Simulation summary

r2SCAN meta-GGA predicts that hexagonal LaAgO2 [P63/mmc, hexagonal] has a density of 5.954 g/cm³, a mean distance to the nearest neighbour of 2.138 Å, a lattice constant a of 3.820 Å, a lattice constant c of 12.30 Å and a mean distance from the Ag site to its 2 nearest neighbours of 2.039 Å.
PET-OMat-S (machine-learned potential) predicts that Sr3CaSb8 [Cm] has a bulk modulus of 31 GPa.
DFT-LDA gives tetragonal Sr3PbO4 [I4mm, tetragonal] (remark: doubtful: the cell and its end members may not have kept one structure) an energy of mixing from PbO and SrO in the P4/nmm structure of -10.05 meV/atom.
DFT (PBEsol) gives tetragonal Mg2ZnO3 [P4/nmm, tetragonal] (-1.5% uniaxial strain along [100]) (remark: without LO-TO splitting) a highest zone-center phonon of 628 cm-1.
vdW-DF-C09 gives trigonal Cd3HgZn2Te6 [P3m1, trigonal] (at 0.5 GPa) a volume of 32 Å³/atom.
r²SCAN+rVV10 gives orthorhombic NbZrTa2N4 [Pmm2, orthorhombic] a volume of 11 Å³/atom.
optB88-vdW gives AgZnSO4F [C2/c] a calculated smallest direct gap of 2.557 eV.
r2SCAN meta-GGA gives rhombohedral Be2Zn3SSe4 [R3m, rhombohedral] (remark: without LO-TO splitting) a highest zone-center phonon of 549 cm-1.
r2SCAN meta-GGA gives PtIr2Cu3 [P-6m2] (+2.25% biaxial strain in the (0001) plane, other dimensions held) (remark: without LO-TO splitting) a highest zone-center phonon of 219 cm-1.
r2SCAN meta-GGA gives tetragonal Pb4SeTe3 [P4/mmm, tetragonal] (+1.5% biaxial strain in the (110) plane) a calculated band gap of 0.7 eV.
DFT (PBEsol) predicts that rhombohedral BaCdSe2O6 [R-3, rhombohedral] has a hole mass (harmonic mean over directions) of 2.672 m_e, a shear modulus (Hill average) of 21.55 GPa, a Young's modulus (Hill average) of 57.58 GPa, an elastic constant C11 of 112.0 GPa and an elastic constant C12 of 57.27 GPa.
PET-OMAD-S (machine-learned potential) gives YGe2 [Fddd] a volume of 21 Å³/atom.
PET-MAD-S 1.6 (machine-learned potential) gives cubic Ca3AuN [Pm-3m, cubic] (+1.2% uniaxial strain along [001]) an energy relative to the unstrained cell of 0.971 meV/atom and a uniaxial stress, positive in tension of 1.158 GPa.
GAM predicts that orthorhombic HfZrTi2Ta4Ge4 [Amm2, orthorhombic] has a formation energy of -0.4 eV/atom.
MEAM (force field) gives orthorhombic MnCo [Pmma, orthorhombic] (+1% biaxial strain in the (001) plane, other dimensions held) an energy relative to the unstrained cell of 2.706 meV/atom and a mean in-plane stress, positive in tension of 3.711 GPa.
DFT (PBEsol) gives orthorhombic Hf5ZrGa2N2 [Amm2, orthorhombic] a volume of 16 Å³/atom.
HSE06 hybrid DFT predicts that SnPt2Se6 [C2/m] has a calculated band gap of 0.7 eV.
DFT (PBEsol) predicts that tetragonal Be2SnSiP4 [I-4, tetragonal] (+2% biaxial strain in the (001) plane) (remark: doubtful) has a mean electronic relative permittivity of 10.71 and a long-wavelength refractive index (mean over directions) of 3.272.
r2SCAN meta-GGA predicts that hexagonal KInO2 [P63/mmc, hexagonal] (remark: doubtful: two programs disagree under PBEsol) has a density of 5.307 g/cm³.
PET-OMat-S (machine-learned potential) gives hexagonal Ta6Ge2P [P-62m, hexagonal] a bulk modulus of 200 GPa.
PET-MAD-S 1.6 (machine-learned potential) gives Zr3Ga5 [Pmmm] (on the lattice of Ti3Ga5) a lowest optical phonon at the zone centre (negative if imaginary) of 111.7 cm⁻¹.
mBEEF predicts that hexagonal YPdAs [P63mc, hexagonal] has a density of states within about 0.2 eV of the Fermi level of 0.324 states/eV per atom.
HSEsol gives rhombohedral Cd6ZnSe3Te4 [R3m, rhombohedral] an electron effective mass of 0.10 m_e.
DFT (PBEsol) predicts that rhombohedral CaSb2HfO6 [R3, rhombohedral] has a lowest optical phonon at the zone centre (negative if imaginary) of 60.49 cm⁻¹, a mean electronic relative permittivity of 4.438 and a long-wavelength refractive index (mean over directions) of 2.107.
WC predicts that cubic LiNbPtCd [F-43m, cubic] (on the lattice of LiNbPtZn) has a calculated smallest direct gap of 0.924 eV.
DFT (PBEsol) predicts that tetragonal CuHfN2 [I41/amd, tetragonal] has a density of states within about 0.2 eV of the Fermi level of 0.438 states/eV per atom, a shear modulus (Hill average) of 84.42 GPa, a Young's modulus (Hill average) of 221.0 GPa, an elastic constant C11 of 453.3 GPa, an elastic constant C12 of 188.9 GPa and an elastic constant C13 of 140.5 GPa.
PET-OMAD-S (machine-learned potential) gives rhombohedral MgPb3SnS5 [R3m, rhombohedral] a formation energy of -0.7 eV/atom.
HSE06 hybrid DFT gives roquesite (CuInS2) (+3% biaxial strain in the (001) plane, other dimensions held) a calculated band gap of 1.1 eV. When unstrained CuInS2 (chalcopyrite, I-42d) is measured, the band gap is 1.53 eV.
LDA (VWN) gives rhombohedral LaScS2 [R3m, rhombohedral] (remark: doubtful) a mean Fermi velocity of 3.383 10⁵ m/s.
r2SCAN meta-GGA gives trigonal AlSc4InN6 [P3m1, trigonal] (remark: doubtful) a lattice thermal conductivity along the c axis at 300 K of 7.075 W/(m K).
r2SCAN meta-GGA predicts that tetragonal BaSr3Sb2O [I4mm, tetragonal] has a volume of 32 Å³/atom.
DFT (PBEsol) predicts that rhombohedral ScNbP2 [R-3m, rhombohedral] has a formation energy of -1.2 eV/atom.